Computed values

1. 2H-MoS2 (space group P63/mmc), P on S's site next to a vacancy of Mo, 2H polytype, at the measured lattice, charge -3, atom: S with 1 P at 2.08 Å and 2 Mo at 2.42 Å, 1.9 Å from the defect: r2SCAN ΔSCF (remark: such values missed their lab check, which had only other elements) final-state (screening) part of the S 2p shift (relative to the perfect crystal) 0.07 eV